Calculated properties

LiCuNp2O2Te2 (P-4m2)
functional: r2SCAN meta-GGA
mean atoms-in-molecules (AIM) basin volume for Li: 3.4 Å3
mean atoms-in-molecules (AIM) basin volume for Cu: 16.8 Å3
mean atoms-in-molecules (AIM) basin volume for Np: 20.3 Å3
mean atoms-in-molecules (AIM) basin volume for O: 12.5 Å3
mean atoms-in-molecules (AIM) basin volume for Te: 36.5 Å3

Ni3Pt2 (P21/m)
functional: r2SCAN meta-GGA
mean atoms-in-molecules (AIM) basin volume for Ni: 11.0 Å3
mean atoms-in-molecules (AIM) basin volume for Pt: 15.7 Å3

vacancy-ordered double perovskite Cs2HfBr6 (Fm-3m)
functional: r2SCAN+rVV10
mean atoms-in-molecules (AIM) basin volume for Cs: 37.2 Å3
mean atoms-in-molecules (AIM) basin volume for Hf: 12.4 Å3
mean atoms-in-molecules (AIM) basin volume for Br: 37.4 Å3

Ra2Ni(OH)6 (P21/c)
functional: r2SCAN+U
mean atoms-in-molecules (AIM) basin volume for Ra: 25.8 Å3
mean atoms-in-molecules (AIM) basin volume for Ni: 9.3 Å3
mean atoms-in-molecules (AIM) basin volume for O: 14.8 Å3
mean atoms-in-molecules (AIM) basin volume for H: 2.3 Å3

CaCo<sub>4</sub>O<sub>8</sub> (C2/m)
functional: r2SCAN+U
mean atoms-in-molecules (AIM) basin volume for Ca: 11.9 Å3
mean atoms-in-molecules (AIM) basin volume for Co: 6.8 Å3
mean atoms-in-molecules (AIM) basin volume for O: 10.0 Å3

Ca<sub>5</sub>Ag<sub>2</sub>Sn<sub>5</sub> (C2/m)
functional: r2SCAN meta-GGA
mean atoms-in-molecules (AIM) basin volume for Ca: 15.6 Å3
mean atoms-in-molecules (AIM) basin volume for Ag: 26.7 Å3
mean atoms-in-molecules (AIM) basin volume for Sn: 38.5 Å3

SrCaPd2 (P4/mmm)
functional: r2SCAN meta-GGA
mean atoms-in-molecules (AIM) basin volume for Sr: 18.1 Å3
mean atoms-in-molecules (AIM) basin volume for Ca: 14.3 Å3
mean atoms-in-molecules (AIM) basin volume for Pd: 30.7 Å3

Ca<sub>5</sub>Pd<sub>2</sub>Ag (I4/mcm)
functional: r2SCAN meta-GGA
mean atoms-in-molecules (AIM) basin volume for Ca: 17.2 Å3
mean atoms-in-molecules (AIM) basin volume for Pd: 38.5 Å3
mean atoms-in-molecules (AIM) basin volume for Ag: 54.9 Å3